Cs2RbYCl6 (Fm-3m) by DD-r2SCANH with spin-orbit coupling => lowest direct band-to-band transition energy minus band gap in DD-r2SCANH 0.00 eV
Ag16ScIn7B8S32 (I-4, no. 82), (1 0 0)-oriented surface by r²SCAN (remark: perhaps lowered by a distortion) => specific surface energy 0.69 J m⁻²
NaSr7Rh8Te8O48 (C2, no. 5) by HSE => calculated band gap Eg 0.19 eV
beta-VTeO4 (P21/c) by r2SCANh => calculated Eg (direct) 2.99 eV, ρ 4.98 g/cm³, energy relative to the most stable decomposition products 5 meV atom⁻¹
Zn2AuAlS4 (I-42m, no. 121) by GGA-PBEsol => formation energy -0.71 eV atom⁻¹
Sc3Se (Pnma, no. 62), (0 1 1)-oriented surface by r²SCAN => specific surface energy 1.08 J m⁻²
niobium trisulfide-HP by r2SCAN+D4 => elongation ratio of the Wulff shape 2.14, degree of flatness of the equilibrium particle shape 2.82, fraction of the Wulff shape covered by the predominant {hkl} family 55 %, weighted surface energy of the Wulff shape 0.32 J m⁻², nanoparticle formation energy (size 5 nm) -0.906 eV atom⁻¹, sphericity of the Wulff shape 0.66
Ti4MoC5 (R-3m, no. 166) by revTPSS => mean atomic volume 10.1 Å3/atom